Computed values

Crystal	Symmetry	System	Method	Remark	Result
substrate-free 1L 2H-WSe2 with one Zn adatom	-	-	rev-vdW-DF2	not checked against measurements	binding energy of the free neutral atom to the sheet (positive if bound) 0.15 eV
aqueous cleavage of the Si-O bond of SiH(SiH3)2-OH (a cluster model of silicon) by acid hydrolysis with H3O⁺	-	3 further explicit waters, etchant at 1 mol/L, associative path	ωB97M-V/C-PCM//B3LYP-D4	this method missed its lab check; probably too high, as the hydronium must stay beside the bond	free energy of the pre-reaction complex with respect to the isolated reactants at 25 °C 34.3 kJ mol⁻¹; ΔG at 25 °C from the separated reactants to the first transition state (Si–O bond formation with hydrogen transfer) 50.1 kJ mol⁻¹; ΔG(INT) vs. separated reactants (adduct, 25 °C) 42.7 kJ mol⁻¹; ΔG_TS2 (Si-O breaking + H transfer, T = 25 °C, relative to the free reactants) 49.8 kJ mol⁻¹; ΔG of the product complex vs. separated reactants (25 °C) 35.5 kJ mol⁻¹
Ge-doped InGaZnO4 (R3m, 11.1% of Zn sites substituted, 1.4×10²¹ cm⁻³)	-	crystal with Ga and Zn in separate layers, periodic array of neutral dopants, at the undoped r2SCAN lattice, site symmetry m, no spin-orbit coupling	LAK on r²SCAN geometries	the same calculation in HSE06 missed its lab check	theoretical bandgap shift of the undoped host with the same number of added electrons and a uniform compensating background 0.033 eV; upward shift of the absorption onset energy (pristine host, same electron density, uniform neutralising background) 1.894 eV; electron optical effective mass (undoped host, same electron concentration, jellium background) 0.623 m_0; bare free-carrier plasmon energy of the impurity-free host with the same number of added electrons in jellium 2.46 eV
NH2- and H-passivated Si(100)-2×1 (one of each per dimer, NH2 lining one side of the row and H the other)	-	surface Si atom (bonded to H and 2 Si, and to O of the adsorbate; 1.6 Å below the adsorbate-free surface's top heavy atom) beside reacted N2O (split into N2 (with no bond to the surface) and O (on Si)), coverage 0.85 per nm²	PBEsol ΔSCF on r²SCAN+rVV10 geometries	other products may be lower	Si 2p3/2 core ionization energy (relative to the vacuum level of the surface with no adsorbate, calibrated using one experimental peak) 104.52 eV; Si 2p3/2 binding energy shift relative to the substrate peak 1.13 eV
zirconium silicate (ZrSiO4)	I41/amd	(N_O + F_O) complex, charge +1, spin 1/2, about Cs symmetry, nucleus: N with 1 Si at 1.74 Å and 2 Zr at 2.22 to 2.30 Å, part of the defect and with the most spin	r²SCAN on HSE06 geometries	-	¹⁴N nuclear quadrupole coupling constant 5.57 MHz; net spin within the atom's Voronoi cell 0.855 electrons
InGaZnO4 in the amorphous state	-	H atom (neighbours Zn at 1.58 Å (which has 4 O), Zn at 1.90 Å (4 O); nearest O at 2.32 and 2.70 Å) at an O vacancy with one H 2.7 Å away (charge -1; as H on metal; the missing O was bonded to 1 In and 3 Zn; the metals nearest to the vacant site are In at 1.4 Å, Zn at 2.2 Å, Zn at 2.4 Å, Zn at 3.0 Å and In at 3.2 Å)	LAK on r²SCAN geometries	such values missed their lab check, which had only other elements; a learned potential made the glass; metals trap two of the electrons, and in HSE06 such forms are almost never as stable as charge +1; includes a lasting rearrangement of the glass	quadrupolar coupling C_Q(²H) 0.078 MHz; asymmetry ηQ of the quadrupole coupling tensor 0.13
a-In–Ga–Zn–O with cation ratio In:Ga:Zn = 2:1:2	-	Zn atom (bonded to 5 O; 3.93 Å from the defect) at interstitial H (charge -1; as H on metal; nearest metals Zn at 1.6 Å, In at 2.1 Å, In at 2.6 Å, In at 3.0 Å and In at 3.4 Å)	r2SCAN	not checked against measurements; a learned potential made the glass; usually not the lowest form at this charge; without the cell's charged background, about 0.2 eV higher per unit of positive charge; with the core hole its sign may differ	initial-state Zn 1s core-level shift (CLS) from the mean Zn binding energy in the defect-free film -0.11 eV; Zn 1s BE shift (initial state only, same atom, defective minus pristine) -0.02 eV
a-In–Ga–Zn–O with cation ratio In:Ga:Zn = 2:3:1	-	Ga atom (bonded to 4 O; to 5 O without the defect; 3.06 Å from the defect) at interstitial H (charge -1; as a hydroxyl; nearest metals Ga at 2.3 Å, Zn at 2.5 Å, In at 2.6 Å, Ga at 3.1 Å and In at 3.1 Å)	HSE06 on r²SCAN geometries	such values missed their lab check; a learned potential made the glass; metals trap two of the electrons, and in HSE06 such forms are almost never as stable as charge +1; includes a lasting rearrangement of the glass; the sign means little, as η is near 1	gallium-71 quadrupolar coupling C_Q 9.3 MHz